- FeNi₂C (Cc): PET-OMat-S (machine-learned potential) Voigt–Reuss–Hill shear modulus 70.32 GPa, isotropic Young's modulus in the Voigt–Reuss–Hill (VRH) scheme 188.7 GPa, highest Gamma-point phonon wavenumber of the calculated cell 651.0 cm⁻¹, E_mix (ref. Ni₃C and Fe₃C, both R3̄c) 35.46 meV per atom
- NiZn, (110) film, about 8 Å thick, with Hg for the outermost Zn: PBE work function Φ 4.53 eV
- β-cesium chromium trichloride: PBEsol (remark: not the ground state) lattice parameter a 12.42 Å, cell length b 7.118 Å, unit-cell edge length c 6.131 Å, mass density 3.571 g/cm3, average nearest-neighbour interatomic distance 2.612 Å, β (conventional cell) 91.05 °
- lithium fluoride, sodium-on-lithium substitution, substituted fraction x = 1/16: PBEsol substitution energy E_sub 0.99 eV
- CsCl-type RuSi (Pm-3m), (110) surface, 12.4 Å film: PBEsol surface energy per unit area 1.90 J/m2
- γ-gallium selenide (R3m), atomically thin sheet, 1-layer slab: r2SCAN (remark: doubtful: it includes the strain energy of another functional's geometry) formation enthalpy -0.68 eV/atom
- GaAlSe₃ (R3c): PET-MAD-S 1.6+D3(BJ) (machine-learned potential) volume 20.7 Å³/atom
- Ti₃MoSi₂C₆ (C2): r2SCAN volume 12.1 Å³/atom
- YAlInN3 (P3m1), (11-20) surface, 9.7 Å film: PBE ionisation energy 3.52 eV
- double perovskite cesium sodium yttrium fluoride, neutral sodium self-interstitial, vs. pure elements, 30 atoms/cell: PBE E_form 3.08 eV
- iridium(III) selenide (Pbcn): PET-MAD-S 1.6 (machine-learned potential) bulk modulus B 158 GPa
- galena (lead sulfide) (Fm3̄m), (001) slab, 14.8 Å thin film: HSE06@PBE ionisation energy 4.47 eV; vs observed: PbS (Fm-3m): ionisation energy 5 eV (photoemission threshold)
- Bi2Sb2Se3S3 (Cm): PBE+D3(BJ) lattice parameter a 18.66 Å, cell length b 4.013 Å, unit-cell edge length c 6.952 Å, mass density 6.393 g/cm3, average nearest-neighbour interatomic distance 2.798 Å, β (conventional cell) 97.15 °
- Fe₄MnCo₂Pt (P4/mmm): PET-OMat-S (machine-learned potential) bulk modulus B 194 GPa
- PtCuAl₃ (P3m1), neutral antisite copper on the aluminum sublattice (next to 3 Cu and 3 Pt), vs. pure elements, 30 atoms/cell: PBE E_form 0.48 eV
- Cu₂Al₃(101̄1) slab (R3̄m), 9.8 Å thin film: PBE surface energy per unit area 1.05 J/m2
- PdAgCuIn (P3m1): PET-OMat-S (machine-learned potential) lowest ω_opt(Γ) (< 0 if imaginary) 61.27 cm⁻¹
- HfSn2SiO8 (P-1): MACE-MPA-0 (machine-learned potential) formation enthalpy -2.36 eV/atom
- GaAlAs2 (R3m), (11-20) surface, 4.0 Å film: PBEsol surface energy per unit area 0.61 J/m2
- B2 RuTi(110) slab, 10.9 Å thin film: PBEsol density of states within about 0.2 eV of the Fermi energy 0.698 states/eV per atom
- karrooite (MgTi2O5) (Cmcm), (001) surface, 15.0 Å film: PBE ionisation energy 6.14 eV
- TiNbO₄(100) slab (Cmmm), 9.9 Å thin film: PBEsol surface energy per unit area 0.95 J/m2
- FeNi (R-3m), (11-20) surface, 6.3 Å film: PBE net spin moment 1.72 μ_B/atom
- Ag₂CuAl₂ (Immm), neutral antisite copper on the aluminum sublattice, supercell size: 35 atoms: LDA density of states within about 0.4 eV of the Fermi energy 0.299 states/eV per atom
- TiVMo₂S₈ (P1̄): rVV10 net spin moment 0.08 μ_B/atom
- α-V2O5 (Pmmn), (010) surface, 5.8 Å film: LDA ionisation energy 6.59 eV
- Ti₃Mo₃Ga₄ (Amm2): LDA (remark: doubtful: it includes the strain energy of another functional's geometry) formation enthalpy -0.33 eV/atom
- monoclinic germanium arsenide, atomically thin sheet, 2 layers thick: SevenNet-l3i5+D3(BJ) (machine-learned potential) cleaving energy 0.50 J/m2
- lead chromate (Cmmm): PBEsol density of states within about 0.4 eV of the Fermi energy 0.373 states/eV per atom, spin polarisation in the vicinity of the Fermi level 94.75 %, maximum spin magnetic moment on a single atom 1.991 μ_B
- cubic rubidium selenide(111) slab, 18.4 Å thin film: r²SCAN+rVV10 (remark: doubtful: it includes the strain energy of another functional's geometry) surface energy per unit area 0.21 J/m2
- Bi₃SbSe₃Te₃ (Cm): PBE+D3(BJ) formation enthalpy -0.28 eV/atom
- AlN, (11-20) film, about 11 Å thick: rSCAN electron affinity (EA) 2.61 eV